1. GaCo₃ (space group #225): LAK ΔHf -0.1 eV/atom
2. Cd₇Se₃Te₄ (space group #160): PBEsol ΔHf -0.4 eV/atom
3. In₅Au₃Ni₃Pd (space group #156): PET-OMat-S (machine-learned potential) ΔHf -0.1 eV/atom
4. MgCd4Zn3Se8 (space group P3m1): LDA (remark: doubtful: it includes the strain energy of another functional's geometry) ΔHf -0.6 eV/atom
5. RuF₂Cl₂ (space group #65): rVV10 (remark: not the ground state) ΔHf -1.3 eV/atom
6. MgSiN2 (space group P-6m2): PET-MAD-S 1.6 (machine-learned potential) (remark: doubtful: it includes the strain energy of another functional's geometry) ΔHf 0.4 eV/atom
7. Cu₂Cs₃Cl₃IBr (space group #119): PET-MAD-S 1.6 (machine-learned potential) ΔHf -1.5 eV/atom
8. La2Mn4RhB4 (space group Fmmm): PBEsol ΔHf -0.4 eV/atom
9. AgNi₂S₄ (space group #227): r2SCAN ΔHf -0.3 eV/atom
10. RhCo₄ (space group #87): vdW-DF-cx (remark: doubtful: it includes the strain energy of another functional's geometry) ΔHf 0.1 eV/atom
11. Bi₂Hf₃Sb (space group #63): r²SCAN+SOC (remark: doubtful: it includes the strain energy of another functional's geometry) ΔHf -0.4 eV/atom
12. Ti₃N₂O (space group #12): r2SCAN ΔHf -2.2 eV/atom
13. Ru3Ni (space group P4/mmm): PET-OMat-S (machine-learned potential) ΔHf 0.1 eV/atom
14. Au₃FeC₆N₆ (space group #162): r2SCAN (remark: doubtful: it includes the strain energy of another functional's geometry) ΔHf 0.5 eV/atom
15. Sn₄MoC₅ (space group #156): optB88-vdW ΔHf 0.8 eV/atom
16. Al₂CuCo (space group #123): BEEF-vdW ΔHf -0.4 eV/atom
17. SnHg₂SiP₄ (space group #82): PBEsol ΔHf 0.0 eV/atom
18. In5AsSb4 (space group R-3m): PET-MAD-S 1.6 (machine-learned potential) ΔHf -0.1 eV/atom
19. SnRu₆Cr (space group #123): PET-OMat-S (machine-learned potential) ΔHf 0.1 eV/atom
20. Ru7Al (space group Fm-3m): optB86b-vdW ΔHf 0.0 eV/atom
21. Ge2Sn9C5 (space group R3m): PET-OMAD-S (machine-learned potential) ΔHf 0.7 eV/atom
22. ZrNb3O6 (space group R-3): LDA (remark: doubtful: it includes the strain energy of another functional's geometry) ΔHf -3.1 eV/atom
23. Hg₂Ge₂PAs₃ (space group #5): r²SCAN+D3(BJ) (remark: doubtful: it includes the strain energy of another functional's geometry) ΔHf 0.0 eV/atom
24. La3Y2AlO9 (space group P3m1): r2SCAN ΔHf -3.5 eV/atom